compound; symmetry; system; functional; result
Ir2B3; P6_3/mmc; using the Co2B3 cell parameters; r2SCAN meta-GGA; "mean distance to the nearest neighbour 1.944 Å; mean distance from the Ir site to its 7 nearest neighbours 2.031 Å"
Pd8Ni3Pt; P1; +1.6% [100] uniaxial strain, lateral dimensions fixed; DFT (PBEsol); "mean distance to the nearest neighbour 2.604 Å; shortest distance from Pt to its first shell of neighbours 2.578 Å; longest distance from Pt to its first shell of neighbours 2.971 Å"
Ti3Si5C8; P3m1; +2% biaxial (11-20) strain at constant perpendicular cell length; HSE06 hybrid DFT; "mean distance to the nearest neighbour 1.934 Å; shortest distance from Si to its first shell of neighbours 1.892 Å; longest distance from Si to its first shell of neighbours 1.956 Å"
Bi8Te3; R-3m; -1.5% biaxial (0001) strain at constant perpendicular cell length; r2SCAN meta-GGA; "mean distance to the nearest neighbour 3.073 Å; shortest distance from Bi to its first shell of neighbours 3.040 Å; longest distance from Bi to its first shell of neighbours 3.257 Å"
Ti3Fe4Ga; P4/mmm; +4.5% biaxial strain in the (001) plane, other dimensions held; r2SCAN meta-GGA; "mean distance to the nearest neighbour 2.591 Å; shortest distance from Ga to its first shell of neighbours 2.580 Å; longest distance from Ga to its first shell of neighbours 3.062 Å"
LaY2ScP4; Imma; -2.25% biaxial (001) strain at constant perpendicular cell length; r2SCAN meta-GGA; "mean distance to the nearest neighbour 2.772 Å; shortest distance from Sc to its first shell of neighbours 2.790 Å; longest distance from Sc to its first shell of neighbours 2.826 Å"
MnRu2As; P4/mmm; spins up-up-down; DFT (PBEsol); mean distance to the nearest neighbour 2.585 Å
FeZn3O4; Amm2; two-up, one-down spin sequence; DFT (PBEsol); mean distance to the nearest neighbour 1.952 Å
C15 NbCo2; Fd-3m; -3.6% [111] uniaxial strain, lateral dimensions fixed; r2SCAN meta-GGA; "mean distance to the nearest neighbour 2.429 Å; shortest distance from Co to its first shell of neighbours 2.302 Å; longest distance from Co to its first shell of neighbours 2.358 Å"
Zr2Cu3AgGe4; C222; on the lattice of Zr2Cu3AgSi4; r2SCAN meta-GGA; "mean distance to the nearest neighbour 2.452 Å; mean distance from the Ge site to its 5 nearest neighbours 2.371 Å"
HgPbF6; R-3; using the HgRhF6 cell parameters; r2SCAN meta-GGA; "mean distance to the nearest neighbour 2.089 Å; mean distance from the Pb site to its 6 nearest neighbours 2.064 Å"
ZrPt3Ge2Si2; Pm; using the ZrNi3Ge2Si2 cell parameters; r2SCAN meta-GGA; "mean distance to the nearest neighbour 2.446 Å; mean distance from the Pt site to its first shell of neighbours 2.593 Å"
Sc6ZrTiO2; Cm; using the Sc6HfZrO2 cell parameters; r2SCAN meta-GGA; "mean distance to the nearest neighbour 2.315 Å; mean distance from the Ti site to its 12 nearest neighbours 3.249 Å"
Li2TeCl6; P-31m; +4.5% [1-100] uniaxial strain, lateral dimensions fixed; HSE06+D3; "mean distance to the nearest neighbour 2.542 Å; shortest distance from Li to its first shell of neighbours 2.546 Å; longest distance from Li to its first shell of neighbours 2.652 Å"
YNaPb2S4; P2/m; on the lattice of YNaSn2S4; HSE06 hybrid DFT; "mean distance to the nearest neighbour 2.795 Å; mean distance from the Pb site to its 6 nearest neighbours 2.948 Å"
TiSe2; P6_3mc; +1.6% biaxial (0001) strain at constant perpendicular cell length; r2SCAN+D3(BJ); "mean distance to the nearest neighbour 2.560 Å; shortest distance from Ti to its first shell of neighbours 2.558 Å; longest distance from Ti to its first shell of neighbours 2.563 Å"